Computed values

## adsorbate-free Cu(111), C atom (bonded to 3 H and O; C-O 1.42 Å; one of 2 alike) of intact adsorbed Al(OMe)3, surface concentration Γ = 1.14 nm⁻²
r2SCAN+rVV10 results
shortest C-H bond distance: 1.09 Å
distance from C to its farthest bonded H neighbor: 1.10 Å
height along the surface normal, measured from the adsorbate-free slab's topmost heavy atom: 3.0 Å

## AlN(101̄0) with one NH₂ adsorbed at each top-layer Al site and one H at each top-layer N site, C atom (bonded to 3 H and Al; C-Al 1.97 Å) of intact adsorbed AlMe3, surface concentration Γ = 1.08 nm⁻²
r2SCAN+rVV10 results
shortest C-H bond distance: 1.09 Å
distance from C to its farthest bonded H neighbor: 1.10 Å
height along the surface normal, measured from the adsorbate-free slab's topmost heavy atom: 3.2 Å

## clean monoclinic HfO₂(1̄11) surface, C atom (bonded to 3 H and C; 2.1 Å above the adsorbate-free surface's top heavy atom; one of 2 alike) of intact adsorbed SiH3(NiPr2), surface concentration Γ = 0.76 nm⁻²
r2SCAN+rVV10 results
remark: at best metastable, as a reacted form is lower
shortest C-H bond distance: 1.09 Å
distance from C to its farthest bonded H neighbor: 1.10 Å
length of the C–C bond: 1.53 Å

## hydroxyl-terminated α-Al₂O₃(0001) at a bridging OH coverage of 15.3 nm⁻², C atom (in a molecule with no bond to the surface; bonded to 2 H, O and C) of intact adsorbed BuOH, surface concentration Γ = 0.73 nm⁻²
r2SCAN+rVV10 results
shortest C-H bond distance: 1.09 Å
distance from C to its farthest bonded H neighbor: 1.10 Å
C-O bond distance: 1.42 Å
length of the C–C bond: 1.52 Å
height along the surface normal, measured from the adsorbate-free slab's topmost heavy atom: 3.5 Å

## clean Ge(100)-p(2×2) surface with asymmetric dimers, C atom (bonded to 3 H and C; one of 3 alike) of intact adsorbed GaEt3, surface concentration Γ = 0.78 nm⁻²
r2SCAN+rVV10 results
remark: at best metastable, as a reacted form is lower
shortest C-H bond distance: 1.09 Å
distance from C to its farthest bonded H neighbor: 1.10 Å
length of the C–C bond: 1.53 Å
height along the surface normal, measured from the adsorbate-free slab's topmost heavy atom: 1.9 Å

## clean monoclinic ZrO₂(1̄11) surface, C atom (bonded to 3 H and N; one of 6 alike) of intact adsorbed ZrCp(NMe2)3, surface concentration Γ = 0.75 nm⁻²
r2SCAN+rVV10 results
shortest C-H bond distance: 1.09 Å
distance from C to its farthest bonded H neighbor: 1.10 Å
C-N bond distance: 1.47 Å
height along the surface normal, measured from the adsorbate-free slab's topmost heavy atom: 2.0 Å

## bare (100) face of TiN, C atom (bonded to 3 H and N; one of 2 alike) of intact adsorbed SiH3(NMe2), surface concentration Γ = 0.86 nm⁻²
r2SCAN+rVV10 results
shortest C-H bond distance: 1.09 Å
distance from C to its farthest bonded H neighbor: 1.10 Å
C-N bond distance: 1.47 Å
height along the surface normal, measured from the adsorbate-free slab's topmost heavy atom: 3.0 Å

## GaAs(110), with one OH on each top Ga and one H on each top As, C atom (in C2H5Zn; bonded to 3 H and C) of the adsorbed product of the step O-H* + ZnEt2 → O-ZnEt* + C2H6, coverage 0.74 per nm²
r2SCAN+rVV10 results
remark: the surface is metastable, as it has a lower form; the product may have lower forms
shortest C-H bond distance: 1.09 Å
distance from C to its farthest bonded H neighbor: 1.10 Å
length of the C–C bond: 1.53 Å
height along the surface normal, measured from the adsorbate-free slab's topmost heavy atom: 2.2 Å

## adsorbate-free Ir(111), C atom (in C6H18N3Ti; bonded to 3 H and N; one of 6 alike) of the adsorbed product of the step Ti(NMe2)4 → Ti(NMe2)3* + NMe2*, surface concentration Γ = 0.98 nm⁻²
r2SCAN+rVV10 results
remark: the product may have lower forms
shortest C-H bond distance: 1.09 Å
distance from C to its farthest bonded H neighbor: 1.10 Å
C-N bond distance: 1.46 Å
height along the surface normal, measured from the adsorbate-free slab's topmost heavy atom: 2.9 Å

## adsorbate-free Rh(111), C atom (in C2H6N; bonded to 3 H and N; one of 2 alike) of the adsorbed product of the step SiMe3* → SiMe2* + Me* (earlier: SiMe3(NMe2) dissociates at its bond to NMe2), surface concentration Γ = 1.01 nm⁻²
r2SCAN+rVV10 results
remark: the product may have lower forms
shortest C-H bond distance: 1.10 Å
distance from C to its farthest bonded H neighbor: 1.11 Å
C-N bond distance: 1.46 Å
height along the surface normal, measured from the adsorbate-free slab's topmost heavy atom: 2.6 Å

## hydroxylated wz-ZnO(0001) (5.6 μ-OH nm⁻²), C atom (in C4H12GaN2; bonded to 3 H and N; C-N 1.44 Å; one of 2 alike) of the adsorbed product of the step O-H* + Ga(NMe2)3 → O-Ga(NMe2)2* + HNMe2, surface concentration Γ = 0.92 nm⁻²
r2SCAN+rVV10 results
remark: the slab has an unscreened polarization field; the product may have lower forms
shortest C-H bond distance: 1.09 Å
distance from C to its farthest bonded H neighbor: 1.11 Å
height along the surface normal, measured from the adsorbate-free slab's topmost heavy atom: 4.0 Å

## amorphous SiO₂ with 4.1 OH groups/nm², C atom (in C2H6NZr; bonded to 3 H and N; one of 2 alike) of the adsorbed product of the step O-H* + (O)2Zr(NMe2)2* → (O)3Zr(NMe2)* + HNMe2 (earlier: Zr(NMe2)4 binds at O-H and loses NMe2 as HNMe2, then the grafted group loses NMe2 as HNMe2 to another O-H), surface concentration Γ = 0.69 nm⁻²
r2SCAN+rVV10 results
remark: one small patch, and a learned potential made the glass; the surface is metastable, as it has a lower form; the product may have lower forms
shortest C-H bond distance: 1.09 Å
distance from C to its farthest bonded H neighbor: 1.10 Å
C-N bond distance: 1.45 Å
height along the surface normal, measured from the adsorbate-free slab's topmost heavy atom: 2.8 Å

## Ru(0001) with one hcp-bound O atom per four top-layer Ru atoms (2×2 periodicity), C atom (bonded to 2 H and 2 C) of intact adsorbed CpH, surface concentration Γ = 0.99 nm⁻²
r2SCAN+rVV10 results
remark: a bond of the surface opens
shortest C-H bond distance: 1.09 Å
distance from C to its farthest bonded H neighbor: 1.10 Å
d_min(C–C): 1.53 Å
upper end of the C–C bond-length range: 1.55 Å
height along the surface normal, measured from the adsorbate-free slab's topmost heavy atom: 1.7 Å

## clean NiSi(010) surface (indexed in Pnma with b as the shortest axis), C atom (bonded to 3 H and N; one of 8 alike) of intact adsorbed Zr(NMe2)4, surface concentration Γ = 0.44 nm⁻²
r2SCAN+rVV10 results
remark: the thin slab distorts; the surface is metastable, as it has a lower form; partly dissociated, with a bond stretched by over 18%
shortest C-H bond distance: 1.09 Å
distance from C to its farthest bonded H neighbor: 1.10 Å
C-N bond distance: 1.46 Å
height along the surface normal, measured from the adsorbate-free slab's topmost heavy atom: 4.9 Å

## Si₀.₅Ge₀.₅(100)-(2×1) slab whose dimer atoms each carry one H, C atom (in C6H18N3Sn; bonded to 3 H and N; one of 6 alike) of the adsorbed product of the step Si-H* + Sn(NMe2)4 → Si-Sn(NMe2)3* + HNMe2, surface concentration Γ = 0.82 nm⁻²
r2SCAN+rVV10 results
remark: one random arrangement of the alloy; the product may have lower forms
shortest C-H bond distance: 1.09 Å
distance from C to its farthest bonded H neighbor: 1.10 Å
C-N bond distance: 1.45 Å
height along the surface normal, measured from the adsorbate-free slab's topmost heavy atom: 4.4 Å

## β-Si₃N₄(0001) (6.0 NH₂/nm², 6.0 NH/nm²), C atom (in C6H18N3Zr; bonded to 3 H and N; one of 2 alike) of the adsorbed product of the step N-Zr(NEtMe)3* + NH3 → N-Zr(NH2)(NEtMe)2* + HNEtMe (earlier: Zr(NEtMe)4 binds at N-H and loses NEtMe as HNEtMe), surface concentration Γ = 0.67 nm⁻²
r2SCAN+rVV10 results
remark: the product may have lower forms
shortest C-H bond distance: 1.09 Å
distance from C to its farthest bonded H neighbor: 1.10 Å
C-N bond distance: 1.44 Å
height along the surface normal, measured from the adsorbate-free slab's topmost heavy atom: 4.4 Å